r2SCAN meta-GGA predicts that a neutral Al_Ca center (12-fold site) in Ca3Ga4Al2 (space group C2/m, No. 12) (27-atom supercell) has a density of states within about 0.4 eV of the Fermi energy of 0.364 states/eV per atom.
vdW-DF2 predicts that an IrPd2Te6(10-10) slab (space group P-31m, No. 162) (18.5 Å thick film) has a density of states within about 0.2 eV of the Fermi energy of 0.509 states/eV per atom.
BEEF-vdW predicts that a LiRuO3(001) slab (space group Pnma, No. 62) (10.0 Å thick film) has a density of states within about 0.2 eV of the Fermi energy of 0.500 states/eV per atom.
DFT (PBEsol) gives an Au7CuAl2(100) slab (space group I4/mmm, No. 139) (4.1 Å thick film) a density of states within about 0.2 eV of the Fermi energy of 0.363 states/eV per atom.
r2SCAN meta-GGA gives V4MoPt5 (space group P4/mmm, No. 123) a density of states within about 0.2 eV of the Fermi energy of 0.665 states/eV per atom.
DFT (PBEsol) predicts that a Zn_Al center (site 1 of 2) in Ga4Al2N3P3 (space group P2, No. 3) (on 1 of 8 sublattice sites) (remark: doubtful) has a substitutional energy of 1.6 eV.
r²SCAN-L predicts that the (100) surface of Ga5P2Sb3 (space group Imm2) (8.3 Å film) has an electron affinity (EA) of 3.9 eV.
MVS gives BaMgAuGa2 (space group Imm2, No. 44) a density of states within about 0.2 eV of the Fermi energy of 0.432 states/eV per atom.
Experiment gives undoped HgO (Pnma) a band gap of 2.19 eV (photoconductivity). TASK gives Fe substituting for Hg in montroydite (HgO) (space group Pnma) (1 in 16) (remark: doubtful: the moment doesn't fit the electron count, so bands are partly filled on this k-mesh) a computed largest gap near E_F of 1.346 eV and a computed E_LUMO − E_HOMO of 0.000 eV.
r2SCAN meta-GGA predicts that an In_Al center (site 1 of 3) in Pd13Al9 (space group P-3m1, No. 164) (on 1 of 18 sublattice sites) has a substitutional energy of 0.8 eV.
DFT-LDA predicts that a Ti_In center (site 2 of 3) in In3Ga5P7Sb (space group Pm, No. 6) (on 1 of 6 sublattice sites) (remark: doubtful: the moment doesn't fit the electron count, so bands are partly filled on this k-mesh) has a net spin magnetization integrated over the cell of 0.866 μ_B and a highest spin moment of any atom of 0.502 μ_B.
DFT (PBEsol) gives an As_Se center in Ca2SeTe (space group P4/mmm, No. 123) (25% As doping) (remark: doubtful: the cell isn't fully relaxed) a net spin magnetization integrated over the cell of 0.000 μ_B and a highest spin moment of any atom of 0.000 μ_B.